Relaxed structures from a DFT study of Mn on Zn's site in ZnTe (F-43m)

They can include metastable forms and reference structures, such as a clean host or a free molecule. Learned potentials proposed many of the starting structures, and made any amorphous part.

A periodic cell (MnTe128Zn127, net moment 5 μB), relaxed in HSE06:
256
Lattice="-12.2927 12.2927 12.2927 12.2927 -12.2927 12.2927 12.2927 12.2927 -12.2927" pbc="T T T"
Zn 12.293 9.202 -9.2
Zn 9.202 12.295 -9.2
Te 7.684 7.683 -7.683
Te 13.832 7.67 -7.67
Te 10.756 10.756 -7.681
Te 7.67 13.833 -7.669
Zn 6.147 6.147 -6.147
Zn 12.291 6.137 -6.139
Zn 9.22 9.219 -6.145
Zn 6.139 12.292 -6.138
Te 7.685 4.61 -4.612
Te 4.612 7.685 -4.612
Te 10.757 7.681 -4.61
Te 7.683 10.756 -4.609
Te 4.605 13.83 -4.605
Zn 6.149 3.074 -3.075
Zn 18.438 3.072 -3.074
Zn 3.075 6.15 -3.075
Zn 9.221 6.145 -3.074
Zn 15.365 6.144 -3.073
Zn 6.148 9.22 -3.073
Zn 12.293 9.219 -3.074
Zn 3.071 12.291 -3.07
Zn 9.22 12.293 -3.074
Zn 6.145 15.366 -3.071
Zn 3.072 18.439 -3.072
Te 1.579 1.58 -1.579
Te 7.682 1.536 -1.537
Te 13.829 1.534 -1.536
Te 19.975 1.537 -1.537
Te 4.622 4.622 -1.54
Te 10.756 4.608 -1.537
Te 16.901 4.608 -1.537
Te 1.536 7.682 -1.537
Te 7.688 7.686 -1.538
Te 13.828 7.681 -1.538
Te 4.61 10.755 -1.537
Te 10.758 10.757 -1.538
Te 1.535 13.829 -1.535
Te 7.683 13.829 -1.537
Te 4.609 16.902 -1.535
Te 1.536 19.975 -1.535
Mn 0 0.002 0.002
Zn 6.145 0.001 0.001
Zn 12.292 -0.001 0
Zn 18.439 0 0
Zn 3.091 3.092 -0.001
Zn 9.219 3.072 0
Zn 15.366 3.071 0
Zn -0.001 6.146 0
Zn 12.292 6.145 -0.001
Zn 6.154 6.153 0
Zn 18.43 6.153 -0.002
Zn 3.074 9.219 -0.001
Zn 9.223 9.221 0
Zn -0.001 12.291 0
Zn 6.147 12.292 -0.001
Zn 3.073 15.365 0.001
Zn 0 18.438 0.001
Te 7.681 -1.536 1.538
Te 13.83 -1.535 1.536
Te 19.976 -1.536 1.539
Te 4.61 1.539 1.538
Te 10.755 1.535 1.536
Te 16.902 1.536 1.537
Te 1.536 4.611 1.538
Te 7.684 4.61 1.536
Te 13.829 4.608 1.536
Te -1.538 7.683 1.536
Te 4.611 7.683 1.536
Te 10.757 7.682 1.536
Te 16.897 7.686 1.536
Te 1.535 10.754 1.535
Te 7.684 10.756 1.536
Te -1.536 13.828 1.535
Te 4.61 13.828 1.536
Te 1.536 16.901 1.537
Te -1.537 19.975 1.538
Te 1.579 -1.578 1.581
Te -1.58 1.582 1.581
Zn 6.148 -3.074 3.076
Zn 12.292 -3.07 3.071
Zn 18.439 -3.073 3.074
Zn 3.09 0.001 3.092
Zn 9.218 0 3.074
Zn 15.366 0 3.074
Zn -0.002 3.093 3.093
Zn 6.147 3.074 3.074
Zn 12.293 3.07 3.071
Zn 18.435 3.075 3.075
Zn 3.073 6.148 3.073
Zn 9.22 6.145 3.072
Zn 15.364 6.146 3.072
Zn -3.076 6.151 3.075
Zn -0.001 9.218 3.073
Zn 6.147 9.219 3.072
Zn 12.293 9.219 3.072
Zn -3.072 12.29 3.07
Zn 3.071 12.292 3.07
Zn 9.22 12.292 3.072
Zn -0.001 15.364 3.073
Zn 6.147 15.364 3.072
Zn -3.073 18.438 3.073
Zn 3.074 18.434 3.075
Te 7.684 -4.612 4.612
Te 13.83 -4.605 4.606
Te 4.621 -1.539 4.623
Te 10.755 -1.536 4.61
Te 16.902 -1.537 4.61
Te 1.537 1.539 4.612
Te 7.683 1.537 4.611
Te 13.829 1.536 4.61
Te -1.541 4.624 4.623
Te 4.61 4.611 4.61
Te 10.756 4.605 4.606
Te 16.899 4.611 4.612
Te 1.536 7.684 4.61
Te 7.683 7.681 4.607
Te 13.829 7.682 4.609
Te -1.538 10.755 4.609
Te 4.606 10.755 4.605
Te 10.757 10.756 4.609
Te -4.607 13.828 4.605
Te 1.536 13.827 4.609
Te 7.683 13.828 4.608
Te -1.537 16.9 4.61
Te 4.611 16.898 4.611
Zn 6.146 -6.148 6.147
Zn 12.291 -6.138 6.139
Zn 9.219 -3.073 6.147
Zn 15.366 -3.072 6.146
Zn 0 0.002 6.147
Zn 12.292 0 6.147
Zn 3.073 3.076 6.148
Zn 9.22 3.073 6.147
Zn 15.364 3.073 6.148
Zn -6.149 6.148 6.148
Zn 6.146 6.147 6.146
Zn 12.294 6.139 6.139
Zn -3.075 9.22 6.147
Zn 3.073 9.22 6.145
Zn 9.219 9.218 6.143
Zn -0.001 12.291 6.146
Zn 6.14 12.292 6.138
Zn -3.073 15.364 6.145
Zn 3.072 15.362 6.146
Zn 3.074 -3.075 6.15
Zn 6.153 0.002 6.155
Zn -3.076 3.077 6.151
Zn 0 6.156 6.155
Te 7.683 -7.684 7.683
Te 13.833 -7.67 7.67
Te 4.61 -4.612 7.685
Te 10.755 -4.61 7.683
Te 1.536 -1.536 7.683
Te 7.686 -1.537 7.687
Te 13.829 -1.537 7.683
Te -1.537 1.538 7.683
Te 4.609 1.538 7.684
Te 10.756 1.536 7.684
Te -4.613 4.613 7.687
Te 1.536 4.612 7.684
Te 7.682 4.608 7.682
Te 13.829 4.609 7.684
Te -7.685 7.684 7.684
Te -1.539 7.688 7.688
Te 4.608 7.682 7.682
Te 10.753 7.671 7.671
Te -4.611 10.756 7.683
Te 1.536 10.756 7.683
Te 7.672 10.753 7.67
Te -7.672 13.832 7.67
Te -1.538 13.827 7.683
Te 4.609 13.827 7.682
Te 1.536 16.895 7.686
Zn 12.294 -9.201 9.2
Zn 9.219 -6.147 9.219
Zn 6.146 -3.073 9.22
Zn 12.292 -3.074 9.219
Zn 3.072 0.001 9.219
Zn 9.221 0.001 9.222
Zn -0.001 3.075 9.22
Zn 6.145 3.073 9.22
Zn 12.293 3.073 9.22
Zn -3.074 6.148 9.221
Zn 3.073 6.148 9.221
Zn 9.219 6.143 9.219
Zn -6.147 9.22 9.22
Zn 0 9.223 9.223
Zn 6.144 9.218 9.219
Zn 12.292 9.202 9.202
Zn -9.203 12.294 9.202
Zn -3.075 12.292 9.219
Zn 3.073 12.291 9.219
Zn 9.203 12.292 9.202
Zn -0.001 15.361 9.221
Te 10.714 10.714 10.714
Te 10.755 -7.683 10.756
Te 7.681 -4.61 10.755
Te 4.608 -1.536 10.755
Te 10.756 -1.538 10.757
Te 1.535 1.537 10.755
Te 7.682 1.537 10.757
Te -1.537 4.611 10.756
Te 4.605 4.607 10.756
Te 10.756 4.609 10.757
Te -4.611 7.684 10.758
Te 1.536 7.684 10.757
Te 7.672 7.671 10.754
Te -7.684 10.756 10.757
Te -1.539 10.757 10.758
Te 4.611 10.756 10.756
Zn 9.2 -9.2 12.294
Zn 3.069 -3.071 12.291
Zn 9.218 -3.074 12.292
Zn 0 0.001 12.292
Zn 6.145 0 12.292
Zn -3.071 3.071 12.292
Zn 3.07 3.072 12.293
Zn 9.219 3.073 12.293
Zn -6.14 6.139 12.293
Zn -0.001 6.148 12.293
Zn 6.14 6.14 12.294
Zn -9.203 9.202 12.295
Zn -3.075 9.22 12.294
Zn 3.074 9.22 12.293
Zn 9.202 9.203 12.293
Te 7.669 -7.67 13.833
Te 1.535 -1.536 13.829
Te 7.681 -1.538 13.828
Te -1.535 1.536 13.829
Te 4.609 1.536 13.829
Te -4.606 4.606 13.83
Te 1.536 4.611 13.829
Te 7.683 4.609 13.829
Te -7.672 7.671 13.834
Te -1.538 7.684 13.83
Te 4.61 7.683 13.829
Zn 6.144 -3.073 15.364
Zn 3.072 0 15.365
Zn 0 3.074 15.365
Zn 6.146 3.073 15.364
Zn -3.073 6.146 15.366
Zn 3.073 6.148 15.365
Te 7.679 -4.607 16.904
Te 4.608 -1.537 16.901
Te 1.536 1.537 16.902
Te -1.537 4.61 16.901
Te 4.611 4.611 16.9
Zn 3.072 -3.074 18.438
Zn 0 0 18.438
Zn 6.152 -0.001 18.431
Zn -3.073 3.073 18.437
Zn 3.075 3.075 18.435
Te 1.537 -1.536 19.975
Te -1.537 1.537 19.974

A periodic cell (MnTe128Zn127, net moment 5 μB), relaxed in DD-r2SCAN (12.7% exact exchange):
256
Lattice="-12.2225 12.2225 12.2225 12.2225 -12.2225 12.2225 12.2225 12.2225 -12.2225" pbc="T T T"
Zn 12.223 9.148 -9.147
Zn 9.147 12.224 -9.147
Te 7.639 7.64 -7.639
Te 13.754 7.626 -7.625
Te 10.694 10.695 -7.638
Te 7.625 13.754 -7.625
Zn 6.112 6.112 -6.112
Zn 12.221 6.103 -6.103
Zn 9.166 9.167 -6.11
Zn 6.103 12.222 -6.103
Te 7.641 4.586 -4.585
Te 13.75 4.579 -4.578
Te 4.585 7.642 -4.585
Te 10.694 7.639 -4.583
Te 7.638 10.695 -4.582
Te 4.578 13.751 -4.578
Zn 6.114 3.058 -3.057
Zn 12.221 3.053 -3.052
Zn 18.333 3.056 -3.055
Zn 3.057 6.115 -3.057
Zn 9.168 6.112 -3.055
Zn 15.277 6.111 -3.054
Zn 6.111 9.168 -3.055
Zn 12.222 9.167 -3.056
Zn 3.052 12.222 -3.052
Zn 9.166 12.223 -3.055
Zn 6.11 15.278 -3.054
Zn 3.055 18.334 -3.055
Te 1.572 1.573 -1.572
Te 7.638 1.528 -1.527
Te 13.751 1.527 -1.526
Te 19.861 1.529 -1.528
Te 4.596 4.597 -1.531
Te 10.694 4.583 -1.527
Te 16.805 4.584 -1.527
Te 1.527 7.639 -1.527
Te 7.643 7.644 -1.528
Te 13.749 7.64 -1.527
Te 4.583 10.695 -1.527
Te 10.695 10.696 -1.528
Te 1.526 13.751 -1.526
Te 7.639 13.75 -1.527
Te 4.583 16.806 -1.527
Te 1.528 19.862 -1.528
Mn -0.001 0 0.001
Zn 6.111 0 0.001
Zn 12.222 0 0
Zn 18.333 0 0.001
Zn 3.074 3.075 -0.001
Zn 9.166 3.056 0
Zn 15.278 3.056 0.001
Zn -0.001 6.112 0.001
Zn 6.119 6.12 0.001
Zn 12.222 6.111 0
Zn 3.055 9.167 0
Zn 9.169 9.17 0.001
Zn -0.001 12.223 0
Zn 6.111 12.223 0
Zn 3.055 15.279 0.001
Zn -0.001 18.334 0.001
Te 7.638 -1.528 1.529
Te 13.751 -1.526 1.527
Te 19.861 -1.528 1.529
Te 4.583 1.529 1.529
Te 10.693 1.527 1.527
Te 16.806 1.528 1.529
Te 1.528 4.584 1.529
Te 7.639 4.584 1.528
Te 13.75 4.583 1.528
Te -1.529 7.639 1.529
Te 4.583 7.64 1.528
Te 10.695 7.64 1.528
Te 1.526 10.694 1.527
Te 7.639 10.695 1.528
Te -1.527 13.751 1.527
Te 4.583 13.751 1.528
Te 1.527 16.807 1.529
Te -1.529 19.862 1.529
Te 1.572 -1.572 1.573
Te -1.573 1.573 1.573
Zn 6.115 -3.057 3.058
Zn 12.221 -3.052 3.053
Zn 18.333 -3.055 3.056
Zn 3.074 -0.001 3.075
Zn 9.166 0 3.056
Zn 15.278 0 3.056
Zn -0.002 3.075 3.075
Zn 6.111 3.056 3.056
Zn 12.223 3.053 3.053
Zn 18.329 3.058 3.058
Zn -3.058 6.115 3.058
Zn 3.055 6.112 3.056
Zn 9.167 6.111 3.055
Zn 15.276 6.112 3.056
Zn -0.001 9.167 3.056
Zn 6.11 9.168 3.055
Zn 12.222 9.167 3.056
Zn -3.053 12.222 3.053
Zn 3.052 12.223 3.053
Zn 9.166 12.223 3.056
Zn 0 15.279 3.056
Zn 6.111 15.277 3.056
Zn -3.056 18.333 3.056
Zn 3.057 18.33 3.058
Te 7.641 -4.585 4.586
Te 13.75 -4.578 4.579
Te 4.596 -1.531 4.597
Te 10.694 -1.527 4.584
Te 16.805 -1.527 4.584
Te 1.528 1.529 4.584
Te 7.639 1.528 4.584
Te 13.75 1.528 4.584
Te -1.532 4.597 4.598
Te 4.582 4.583 4.583
Te 10.694 4.579 4.579
Te 16.802 4.586 4.586
Te -4.586 7.642 4.586
Te 1.527 7.64 4.584
Te 7.637 7.637 4.581
Te 13.749 7.639 4.584
Te -1.528 10.695 4.584
Te 4.578 10.695 4.579
Te 10.694 10.695 4.584
Te -4.579 13.751 4.579
Te 1.527 13.751 4.584
Te 7.638 13.75 4.583
Te -1.528 16.806 4.584
Te 4.585 16.803 4.586
Zn 6.112 -6.112 6.113
Zn 12.221 -6.103 6.104
Zn 3.057 -3.057 6.116
Zn 9.167 -3.055 6.112
Zn 15.277 -3.054 6.111
Zn -0.001 0 6.112
Zn 6.119 0.001 6.12
Zn 12.222 0 6.112
Zn -3.058 3.058 6.116
Zn 3.055 3.056 6.112
Zn 9.167 3.055 6.111
Zn 15.276 3.055 6.113
Zn -6.113 6.113 6.113
Zn 0 6.12 6.12
Zn 6.11 6.111 6.111
Zn 12.223 6.103 6.104
Zn -3.056 9.168 6.113
Zn 3.054 9.168 6.111
Zn 9.164 9.165 6.108
Zn -6.104 12.222 6.104
Zn -0.001 12.223 6.112
Zn 6.103 12.224 6.104
Zn -3.055 15.278 6.111
Zn 3.055 15.277 6.112
Te 7.639 -7.64 7.64
Te 13.754 -7.625 7.626
Te 4.585 -4.585 7.642
Te 10.694 -4.583 7.639
Te 1.527 -1.528 7.639
Te 7.643 -1.528 7.644
Te 13.749 -1.528 7.64
Te -1.529 1.528 7.639
Te 4.583 1.528 7.64
Te 10.695 1.528 7.64
Te -4.586 4.586 7.643
Te 1.527 4.584 7.64
Te 7.637 4.581 7.638
Te 13.749 4.583 7.639
Te -7.64 7.64 7.64
Te -1.529 7.644 7.645
Te 4.58 7.638 7.638
Te 10.69 7.626 7.626
Te -4.584 10.695 7.639
Te 1.527 10.696 7.64
Te 7.625 10.691 7.626
Te -7.626 13.754 7.626
Te -1.529 13.75 7.64
Te 4.582 13.75 7.639
Zn 12.223 -9.147 9.148
Zn 12.221 9.148 9.148
Zn -9.149 12.224 9.148
Zn 9.147 12.222 9.148
Zn 9.166 -6.11 9.167
Zn 6.111 -3.055 9.169
Zn 12.222 -3.056 9.167
Zn 3.055 0 9.167
Zn 9.169 0.001 9.17
Zn -0.001 3.056 9.167
Zn 6.11 3.055 9.168
Zn 12.222 3.056 9.167
Zn -3.056 6.112 9.169
Zn 3.054 6.111 9.168
Zn 9.164 6.108 9.165
Zn -6.111 9.167 9.168
Zn 0 9.17 9.17
Zn 6.107 9.165 9.165
Zn -3.057 12.223 9.167
Zn 3.055 12.223 9.167
Te 10.694 -7.638 10.695
Te 7.638 -4.583 10.696
Te 4.583 -1.527 10.695
Te 10.695 -1.528 10.696
Te 1.526 1.527 10.694
Te 7.639 1.528 10.696
Te -1.528 4.584 10.695
Te 4.578 4.579 10.695
Te 10.694 4.584 10.695
Te -4.584 7.639 10.696
Te 1.527 7.64 10.696
Te 7.625 7.626 10.691
Te -7.639 10.695 10.695
Te -1.529 10.696 10.696
Te 4.583 10.695 10.695
Te 10.649 10.65 10.65
Zn 9.147 -9.147 12.224
Zn 6.102 -6.103 12.222
Zn 3.052 -3.052 12.222
Zn 9.166 -3.056 12.223
Zn -0.001 0 12.223
Zn 6.111 0 12.223
Zn -3.053 3.053 12.222
Zn 3.052 3.053 12.224
Zn 9.166 3.056 12.223
Zn -6.104 6.104 12.222
Zn -0.001 6.112 12.223
Zn 6.103 6.103 12.224
Zn -9.148 9.148 12.224
Zn 9.147 9.148 12.222
Zn -3.057 9.167 12.223
Zn 3.055 9.167 12.223
Te 7.625 -7.625 13.755
Te 4.578 -4.578 13.751
Te 1.526 -1.526 13.752
Te 7.639 -1.528 13.75
Te -1.527 1.527 13.752
Te 4.583 1.528 13.751
Te -4.579 4.579 13.751
Te 1.527 4.583 13.751
Te 7.638 4.583 13.75
Te -7.626 7.626 13.755
Te -1.529 7.64 13.75
Te 4.582 7.639 13.751
Zn 6.11 -3.054 15.278
Zn 3.055 0 15.279
Zn 0 3.056 15.279
Zn 6.111 3.055 15.277
Zn -3.055 6.111 15.278
Zn 3.055 6.112 15.277
Te 4.583 -1.527 16.806
Te 1.527 1.528 16.807
Te -1.528 4.584 16.806
Te 4.585 4.586 16.804
Zn 3.055 -3.055 18.334
Zn -0.001 0 18.334
Zn -3.056 3.056 18.334
Zn 3.057 3.058 18.33
Te 1.528 -1.528 19.862
Te -1.529 1.529 19.862

A periodic cell (MnTe128Zn127, net moment 5 μB), relaxed in r2SCAN:
256
Lattice="-12.2279 12.2279 12.2279 12.2279 -12.2279 12.2279 12.2279 12.2279 -12.2279" pbc="T T T"
Zn 12.229 9.155 -9.154
Zn 9.154 12.23 -9.154
Te 7.643 7.643 -7.643
Te 13.759 7.631 -7.63
Te 10.699 10.7 -7.642
Te 7.63 13.76 -7.63
Zn 6.114 6.115 -6.114
Zn 12.227 6.107 -6.106
Zn 9.171 9.171 -6.113
Zn 6.106 12.227 -6.106
Te 7.644 4.587 -4.587
Te 13.756 4.581 -4.581
Te 4.587 7.645 -4.587
Te 10.699 7.643 -4.585
Te 7.642 10.7 -4.585
Te 4.581 13.757 -4.581
Zn 6.117 3.059 -3.058
Zn 12.227 3.054 -3.054
Zn 18.341 3.057 -3.056
Zn 3.058 6.118 -3.058
Zn 9.172 6.115 -3.056
Zn 15.284 6.113 -3.056
Zn 6.114 9.172 -3.056
Zn 12.228 9.171 -3.057
Zn 3.054 12.227 -3.054
Zn 9.17 12.228 -3.057
Zn 6.113 15.285 -3.055
Zn 3.056 18.342 -3.056
Te 1.565 1.566 -1.565
Te 7.641 1.529 -1.528
Te 13.757 1.528 -1.527
Te 19.87 1.529 -1.528
Te 4.596 4.598 -1.531
Te 10.699 4.585 -1.528
Te 16.813 4.586 -1.528
Te 1.528 7.642 -1.528
Te 7.646 7.647 -1.529
Te 13.755 7.643 -1.528
Te 4.585 10.699 -1.528
Te 10.7 10.701 -1.529
Te 1.527 13.757 -1.527
Te 7.642 13.756 -1.528
Te 4.585 16.813 -1.528
Te 1.528 19.871 -1.528
Mn -0.001 0 0.001
Zn 6.113 0 0.001
Zn 12.227 0 0.001
Zn 18.342 0 0.001
Zn 3.073 3.074 -0.001
Zn 9.17 3.057 0
Zn 15.285 3.057 0.001
Zn -0.001 6.114 0.001
Zn 6.12 6.121 0.001
Zn 12.227 6.114 0
Zn 3.056 9.171 0
Zn 9.173 9.174 0.001
Zn -0.001 12.228 0
Zn 6.113 12.228 0
Zn 3.056 15.285 0.001
Zn -0.001 18.342 0.001
Te 7.641 -1.528 1.529
Te 13.757 -1.527 1.528
Te 19.87 -1.528 1.529
Te 4.585 1.529 1.529
Te 10.698 1.528 1.528
Te 16.813 1.529 1.529
Te 1.528 4.586 1.529
Te 7.642 4.586 1.529
Te 13.756 4.585 1.529
Te -1.529 7.643 1.529
Te 4.585 7.643 1.529
Te 10.699 7.643 1.529
Te 1.527 10.699 1.528
Te 7.642 10.7 1.529
Te -1.528 13.757 1.528
Te 4.585 13.757 1.528
Te 1.528 16.814 1.529
Te -1.529 19.871 1.529
Te 1.565 -1.565 1.566
Te -1.566 1.566 1.566
Zn 6.117 -3.058 3.059
Zn 12.227 -3.054 3.055
Zn 18.341 -3.056 3.057
Zn 3.073 -0.001 3.074
Zn 9.17 0 3.058
Zn 15.285 0 3.058
Zn -0.002 3.074 3.074
Zn 6.114 3.057 3.057
Zn 12.228 3.054 3.055
Zn 18.338 3.059 3.059
Zn -3.059 6.118 3.059
Zn 3.056 6.115 3.057
Zn 9.171 6.114 3.056
Zn 15.283 6.115 3.057
Zn -0.001 9.171 3.058
Zn 6.113 9.171 3.056
Zn 12.227 9.171 3.058
Zn -3.055 12.227 3.055
Zn 3.054 12.229 3.055
Zn 9.17 12.228 3.058
Zn 0 15.285 3.057
Zn 6.114 15.284 3.057
Zn -3.057 18.342 3.057
Zn 3.058 18.339 3.059
Te 7.644 -4.587 4.588
Te 13.756 -4.581 4.582
Te 4.596 -1.532 4.598
Te 10.699 -1.528 4.586
Te 16.813 -1.528 4.586
Te 1.528 1.529 4.586
Te 7.642 1.529 4.586
Te 13.756 1.528 4.586
Te -1.533 4.598 4.598
Te 4.584 4.585 4.585
Te 10.699 4.581 4.582
Te 16.81 4.587 4.588
Te -4.588 7.645 4.588
Te 1.528 7.643 4.586
Te 7.64 7.641 4.583
Te 13.756 7.643 4.586
Te -1.529 10.7 4.586
Te 4.581 10.699 4.582
Te 10.699 10.7 4.586
Te -4.582 13.757 4.582
Te 1.527 13.757 4.586
Te 7.642 13.756 4.586
Te -1.529 16.813 4.586
Te 4.587 16.811 4.588
Zn 6.114 -6.115 6.115
Zn 12.227 -6.107 6.107
Zn 3.058 -3.058 6.118
Zn 9.171 -3.056 6.115
Zn 15.284 -3.056 6.114
Zn -0.001 0 6.115
Zn 6.12 0.001 6.122
Zn 12.227 0 6.114
Zn -3.059 3.059 6.118
Zn 3.056 3.057 6.115
Zn 9.171 3.056 6.114
Zn 15.283 3.057 6.115
Zn -6.116 6.115 6.116
Zn 0 6.122 6.122
Zn 6.113 6.113 6.113
Zn 12.228 6.107 6.107
Zn -3.058 9.173 6.115
Zn 3.055 9.172 6.114
Zn 9.169 9.17 6.111
Zn -6.108 12.228 6.107
Zn -0.001 12.228 6.114
Zn 6.106 12.229 6.107
Zn -3.057 15.285 6.114
Zn 3.056 15.284 6.115
Te 7.643 -7.643 7.644
Te 13.759 -7.63 7.631
Te 4.587 -4.587 7.645
Te 10.699 -4.585 7.643
Te 1.528 -1.528 7.643
Te 7.646 -1.529 7.647
Te 13.755 -1.528 7.643
Te -1.529 1.529 7.643
Te 4.585 1.529 7.643
Te 10.699 1.529 7.643
Te -4.588 4.588 7.646
Te 1.528 4.586 7.643
Te 7.64 4.583 7.641
Te 13.756 4.585 7.643
Te -7.644 7.644 7.644
Te -1.53 7.647 7.647
Te 4.583 7.641 7.641
Te 10.696 7.631 7.631
Te -4.586 10.7 7.643
Te 1.528 10.7 7.643
Te 7.63 10.696 7.631
Te -7.632 13.76 7.631
Te -1.529 13.756 7.643
Te 4.585 13.756 7.643
Zn 12.229 -9.154 9.155
Zn 9.171 -6.114 9.172
Zn 6.114 -3.057 9.172
Zn 12.227 -3.057 9.171
Zn 3.056 0 9.171
Zn 9.173 0.001 9.174
Zn -0.001 3.058 9.171
Zn 6.113 3.056 9.172
Zn 12.227 3.058 9.171
Zn -3.058 6.115 9.173
Zn 3.055 6.114 9.172
Zn 9.169 6.111 9.17
Zn -6.115 9.172 9.172
Zn 0 9.174 9.174
Zn 6.11 9.17 9.17
Zn 12.226 9.155 9.155
Zn -9.155 12.23 9.155
Zn -3.058 12.228 9.172
Zn 3.057 12.228 9.171
Zn 9.154 12.227 9.155
Te 10.699 -7.642 10.7
Te 7.642 -4.585 10.7
Te 4.585 -1.528 10.7
Te 10.7 -1.529 10.701
Te 1.527 1.528 10.699
Te 7.642 1.529 10.7
Te -1.529 4.586 10.7
Te 4.581 4.582 10.699
Te 10.699 4.586 10.7
Te -4.586 7.643 10.7
Te 1.528 7.643 10.7
Te 7.63 7.631 10.697
Te -7.643 10.7 10.7
Te -1.53 10.701 10.701
Te 4.585 10.7 10.7
Te 10.662 10.663 10.663
Zn 9.154 -9.154 12.23
Zn 6.106 -6.107 12.228
Zn 3.054 -3.054 12.228
Zn 9.17 -3.057 12.229
Zn -0.001 0 12.228
Zn 6.113 0 12.228
Zn -3.055 3.055 12.228
Zn 3.054 3.055 12.229
Zn 9.17 3.057 12.228
Zn -6.108 6.107 12.228
Zn -0.001 6.114 12.228
Zn 6.106 6.107 12.229
Zn -9.155 9.155 12.23
Zn -3.058 9.171 12.229
Zn 3.057 9.171 12.228
Zn 9.154 9.155 12.227
Te 7.63 -7.63 13.76
Te 4.58 -4.581 13.757
Te 1.527 -1.527 13.757
Te 7.642 -1.528 13.756
Te -1.528 1.528 13.757
Te 4.585 1.528 13.757
Te -4.582 4.582 13.757
Te 1.527 4.586 13.757
Te 7.642 4.585 13.757
Te -7.632 7.631 13.76
Te -1.529 7.643 13.756
Te 4.585 7.643 13.757
Zn 6.112 -3.056 15.285
Zn 3.056 0.001 15.286
Zn 0 3.057 15.286
Zn 6.114 3.057 15.284
Zn -3.057 6.114 15.285
Zn 3.056 6.115 15.284
Te 4.585 -1.528 16.814
Te 1.528 1.529 16.814
Te -1.529 4.586 16.814
Te 4.587 4.587 16.811
Zn 3.056 -3.056 18.342
Zn -0.001 0 18.342
Zn -3.057 3.057 18.342
Zn 3.058 3.059 18.339
Te 1.528 -1.528 19.871
Te -1.529 1.529 19.871
